First-principles data

Within PBEsol on HSE06 geometries, the indium–indium complex (InSn–InSn) in rutile tin dioxide (space group P4_2/mnm) (charge +1, spin 3/2, about C1 symmetry, nucleus: In with 6 O at 2.06 to 2.29 Å, part of the defect, 2.22 Å from the atom with the most spin) (remark: a lower, rearranged state exists; a state with opposed spins is lower; the ground state is unsure; not a gapped ground state in this method; the isotropic part lacks core polarization) is found to have a ¹¹⁵In isotropic hyperfine constant of -45.4 MHz and an anisotropic ¹¹⁵In hyperfine interaction constant b (A∥ = a + 2b) of -0.63 MHz.
An O atom (bonded to 1 Ga and 3 Zn; to 1 Ga and 2 Zn without the defect; 3.41 Å from the defect) at interstitial H (charge -1; as H on metal; nearest metals Zn at 1.6 Å, Zn at 1.6 Å, Ga at 3.0 Å, Zn at 3.5 Å and Zn at 3.6 Å) in amorphous Ga-Zn oxide (Ga:Zn = 1:2) was studied in r2SCAN (remark: not checked against measurements; a learned potential made the glass; usually not the lowest form at this charge; includes a lasting rearrangement of the glass; without the cell's charged background, about 0.2 eV higher per unit of positive charge; with the core hole its sign may differ), where its ΔEB(O 1s, initial state) with respect to the pristine-film O average equals 0.34 eV and its O 1s BE shift (initial state only, same atom, defective minus pristine) equals 0.18 eV.
Within HSE06 on r2SCAN geometries, amorphous Zr2Al2O7 with one added Ni atom (q = +2, midgap Fermi level, mean over the most stable site in each supercell) (remark: not checked against measurements; a learned potential made the glass) is found to have an insertion energy relative to an isolated Ni atom of -3.63 eV.
near-interfacial O_i defect in an a-HfO2/a-InGaZn4O7 stack (0.5 Å into the amorphous InGaZn4O7 from interface 1, bonded to 1 Ga + 1 In + 2 Zn at charge 0, bonded to 1 Ga + 1 In + 2 Zn at charge -2) was studied in HSE06 (remark: one site in one model; a metastable level; the glass itself may hold the carrier; includes a wider rearrangement of the stack; the defect moves or rebonds away from this site; this method missed its lab check; includes rebonding), where its offset ΔQ of the potential energy minima in the configuration coordinate diagram, 0/-1 equals 6.5 amu^½ Å.
Within HSE06 on r2SCAN geometries, a Ga atom (bonded to 3 O and 1 H; to 4 O without the defect; 1.48 Å from the defect) at an O vacancy holding one H (charge -1; as H on metal; the missing O was bonded to 2 Ga and 1 Zn; nearest metals Ga at 1.5 Å, Ga at 1.5 Å, Zn at 2.1 Å, Zn at 3.5 Å and Zn at 3.6 Å) in amorphous In-Ga-Zn oxide (In:Ga:Zn = 1:4:1) (remark: such values missed their lab check; a learned potential made the glass; metals trap two of the electrons, and in HSE06 such forms are almost never as stable as charge +1) is found to have a C_Q(⁷¹Ga) of 9.0 MHz.
The reaction Al-N-H* + SiH2I2 → Al-N-SiH2I* + HI (next cycle's ligand exchange; following N-H* + AlMe3 → N-AlMe2* + CH4 and then N-AlMe2* + NH3 → N-AlMe(NH2)* + CH4 and then N-AlMe(NH2)* + NH3 → N-Al(NH2)2* + CH4; the grafted Al is bonded to one N and two NH2 of the surface) on β-Si3N4(0001) with 6.0 NH2 and 6.0 NH per nm² (1.50 nm² cell) was studied in rev-vdW-DF2//r2SCAN+rVV10 (remark: not checked against measurements), where its energy change on reactant adsorption (adsorbed minus separated) equals -1.58 eV, its overall reaction energy ΔE (isolated reactants → isolated products) equals -0.22 eV, its net energy change from isolated reactants to isolated products at the most favorable site examined equals -0.32 eV, its net energy change for adsorption plus surface reaction, starting from separated reactants and excluding product desorption equals -1.39 eV and its desorption energy of the gas-phase product equals 1.17 eV.
A Ga atom (bonded to 1 O at 1.82 Å and 2 As at 2.37 to 2.38 Å; 0.0 Å from the defect's centre; 0.9 Å into the GaAs from the interface) at a Ga dangling bond (backed by two As and one O) (charge +1; 0.9 Å into the GaAs from the interface) in a stack of Al2O3 film on the Ga-terminated GaAs(001) substrate was studied in HSE06 ΔSCF (remark: atoms' shifts narrowly missed their lab check; one small model of the interface), where its Ga 2p BE shift (reference: mean line position inside defect-free GaAs) equals 1.22 eV.
Within r2SCAN ΔSCF, an In atom (with a share of the trapped electrons; neighbours O at 2.16, 2.25, 2.25 and 2.27 Å; nearest metal In at 2.86 Å; 1.89 Å from the defect) at an O vacancy holding one H (charge -1; as H on metal; the missing O was bonded to 3 In and 1 Ga; nearest metals In at 1.9 Å, Ga at 2.1 Å, In at 2.1 Å, In at 2.6 Å and In at 3.3 Å) in amorphous indium-gallium oxide (2:1 In:Ga) (remark: not checked against measurements; a learned potential made the glass; the structure isn't a minimum in HSE06; it may ionize in a larger cell; metals trap two of the electrons, and in HSE06 such forms are almost never as stable as charge +1; without the cell's charged background, about 0.2 eV higher per unit of positive charge) is found to have an In 3d BE shift vs. mean In BE of the defect-free film of -0.38 eV.
Within rev-vdW-DF2, solid Ba(C5Me5)2(thf)2 (molecular crystal, space group C2/c, 4 formula units per primitive cell) (remark: this method missed its lab check on differences between like compounds; probably too high, as the crystal has no thermal expansion or disorder) is found to have a ΔS_sub(298 K, 1 bar) of 293 J/(mol K).
Al substituting for Mo at the coincidence interface of tetragonal MoSi2(110) with N-terminated WC-type TaN(0001) (one solute atom per 0.71 nm², matched at 4:9 surface cells, rotated by 0.1°, TaN strained by 2.8% and 2.5%) was studied in r2SCAN (remark: not checked against measurements; an idealized interface, with no sites tried inside the TaN; a lower, rearranged form isn't counted; may not be fully relaxed; the host has moments that may be an artifact; the fracture surfaces are metastable), where its E_seg,FS (substitutional site in bulk MoSi2, solute on the MoSi2 fracture surface, negative if favourable) equals -4.34 eV.
The lanthanum–lanthanum complex (LaHf–LaHf) in zircon-type hafnium silicate (charge -1, spin 1/2, about C2h symmetry, nucleus: O with 1 Si at 1.61 Å, 1 Hf at 2.16 Å and 1 La at 2.27 Å, 4.18 Å from the atom with the most spin, mean of 2 alike) was studied in HSE06, where its isotropic hyperfine interaction with the oxygen-17 nucleus equals -7.78 MHz, its ¹⁷O dipolar hyperfine coupling T (A∥ = a_iso + 2T) equals -8.51 MHz, its N↑ − N↓ in the atom's Voronoi cell equals 0.048 electrons, its s-orbital spin population in the atom's PAW sphere equals 0.001 electrons and its p-projected spin magnetization within the atom's PAW sphere equals 0.044 electrons.
Within PBEsol ΔSCF on r2SCAN+rVV10 geometries, a C atom (bonded to H, O and 2 C) of intact adsorbed AlMe2(OiPr) on (NH2 + H)/Si(100)-(2×1) (one pair per dimer, all NH2 on one side of the row) (areal coverage of 0.85 per square nanometer) (remark: its lab check passed, but had no case like this) is found to have a binding energy Eb of the carbon 1s level with respect to the vacuum level of the surface without adsorbates (calibrated to one measured line) of 290.09 eV.
Within LAK on r2SCAN geometries, an H atom (of a hydroxyl; nearest O at 0.983 and 1.65 Å; its O has Zn at 2.05 Å (which has 4 O), In at 2.13 Å (6 O), In at 2.26 Å (5 O)) at interstitial H (charge -1; as a hydroxyl; nearest metals In at 2.4 Å, In at 2.5 Å, Zn at 2.6 Å, In at 2.7 Å and In at 2.8 Å) in amorphous In-Zn oxide (In:Zn = 2:1) (remark: such values missed their lab check, which had only other elements; a learned potential made the glass; it may ionize in a larger cell; metals trap two of the electrons, and in HSE06 such forms are almost never as stable as charge +1; includes a lasting rearrangement of the glass) is found to have a quadrupolar coupling C_Q(²H) of 0.222 MHz and an EFG tensor asymmetry of 0.11.
The reaction AlMe2* → AlMe* + Me* (further dissociation; following AlMe3 → AlMe2* + Me*; the grafted Al is bonded to two Al of the surface) on clean (111) surface of Al (surface supercell of 1.10 nm²) was studied in rev-vdW-DF2//r2SCAN+rVV10 (remark: not checked against measurements), where its E_rxn equals 0.14 eV.
monolayer SnS in the SnS-type structure (in a form that is relaxed from a start with the two planes slid opposite ways, and the metals close together between the chalcogens, on the polar form's lattice) was studied in r2SCAN+rVV10 (remark: not checked against measurements), where its E − E_polar equals 395.46 meV per 4-atom cell.
Within TASK on r2SCAN+rVV10 geometries, the Ru/o-Hf0.5Zr0.5O2/Ru stack in short circuit ((111)-oriented Pca2_1 film, (0001)-oriented metal) (6 cation planes thick, ordered alloy, hcp Ru strained to fit the film, abrupt single-domain model, polarization counted from cubic fluorite, with Zr in place of all the outermost cations at its top interface, polarized away from the top interface) (remark: not checked against measurements) is found to have an electric field across the film thickness (negative when opposing the polarisation) of 1.5 MV/cm.
Within rev-vdW-DF2, a single SnSe2 sheet on a polar monolayer Al2Se3 substrate of the α-In2Se3 structure type (1×1 on 1×1 supercell, polar layer strained to match, polarization pointing away from SnSe2, which sits on the sixfold-coordinated side) (remark: not checked against measurements) is found to have a valence band edge referenced to the upper vacuum level of -6.167 eV and an E_CBM − E_vac (top side) of -5.440 eV.
An O atom (bonded to 1 In and 2 Zn; 2.87 Å from the defect) at an O vacancy holding two H (charge 0; as two H on metals; the missing O was bonded to 3 In and 1 Zn; nearest metals In at 2.2 Å, Zn at 2.2 Å, In at 2.3 Å, In at 2.5 Å and Ga at 3.2 Å) in amorphous indium gallium zinc oxide with an atomic ratio of In:Ga:Zn = 4:1:1 was studied in HSE06 on r2SCAN geometries (remark: such values missed their lab check; a learned potential made the glass), where its ¹⁷O quadrupolar coupling constant C_Q equals 4.69 MHz.
Within ωB97M-V//ωB97X-D3(BJ), the homogeneous gas-phase protolytic reaction between Ti(CH3)Cl3 and H2O2 producing Ti(CH3)(OOH)Cl2 and HCl (remark: this method missed its lab check on transition metals' reaction enthalpies) is found to have a ΔrH(298 K) of -3.0 kJ/mol, a ΔGr at 1 bar and 100 °C of 1.6 kJ/mol, a ΔGr at 1 bar and 200 °C of 3.0 kJ/mol, a ΔGr at 1 bar and 300 °C of 4.3 kJ/mol and a ΔGr at 1 bar and 400 °C of 5.5 kJ/mol.
Within LAK on r2SCAN geometries, an In atom (bonded to 5 O at 2.11 to 2.24 Å) in amorphous indium-gallium oxide (1:1 In:Ga) (pristine structure from quench run 7) (remark: such values missed their lab check, which had only other elements; a learned potential made the glass) is found to have a quadrupole coupling constant C_Q of ¹¹⁵In of 234 MHz.
Within PBE0-D3(BJ)/SMD//B3LYP-D4, Sn-O bond breaking by OH⁻(aq) in SnO2 modeled as a Sn(OH)3-OSn(OH)3 cluster (with 3 extra water molecules treated explicitly, 1 mol L⁻¹ etchant, via hydrolysis) (remark: this method missed its lab check; includes the metal's uptake of water; the metal may hold too few waters; forms with a further bridge, which can be much lower, were left out) is found to have a Gibbs free energy of the reactant complex relative to the separated reactants at 25 °C of -128.5 kJ/mol, a transition-state Gibbs energy with respect to the separated reactants (Sn–O scission, 25 °C) of -85.8 kJ/mol and a Gibbs free energy change from the separated reactants to the product complex at 25 °C of -89.9 kJ/mol.
A Ga atom (neighbours O at 1.81, 1.87, 1.92, 2.08 and 2.08 Å; nearest metal In at 3.06 Å; 2.73 Å from the defect) at interstitial H (charge +1; as a hydroxyl; nearest metals In at 2.5 Å, In at 2.5 Å, In at 2.7 Å, Ga at 2.7 Å and Ga at 2.7 Å) in amorphous In-Ga oxide (In:Ga = 1:2) was studied in r2SCAN ΔSCF (remark: not checked against measurements; a learned potential made the glass; without the cell's charged background, about 0.2 eV higher per unit of positive charge), where its Ga 2p BE shift vs. mean Ga BE of the defect-free film equals 0.10 eV.
Within RPBE//rev-vdW-DF2, adsorbed SiH2I2 → adsorbed SiH2I + adsorbed I on Ni/Si-terminated NiSi(111) bearing 1.9 Me-amd ligands per nm² (1.54 nm² cell, Me-amd: N,N'-dimethylacetamidinate) (remark: the layer rearranges into a higher form than its reference, and a lower one may exist; the saddle has no imaginary mode on a rigid slab; the search may have missed a lower arrangement of the layer; the barrier may be too low, as DFT didn't follow the whole path) is found to have a reverse activation energy relative to the separately adsorbed products of 1.22 eV.
An O atom (neighbours Ga at 1.91 Å (which has 5 O), Zn at 1.98 Å (4 O), Zn at 2.00 Å (5 O), Zn at 2.02 Å (4 O)) in amorphous Ga-Zn oxide (Ga:Zn = 1:1) (defect-free, quenched sample 8, 1 eV broadening, energy scale calibrated to ZnO's measured peak) was studied in r2SCAN with half a core hole (remark: such values missed their lab check; a learned potential made the glass), where its rising-edge energy at 0.25 Mb in the O K-edge absorption spectrum equals 532.28 eV, its normalized first moment of the O K-edge XAS spectrum over 528–548 eV equals 539.29 eV, its O K-edge XAS peak position (1st of 2 peaks) equals 537.9 eV and its O K-edge NEXAFS peak energy (2nd peak out of 2) equals 541.6 eV.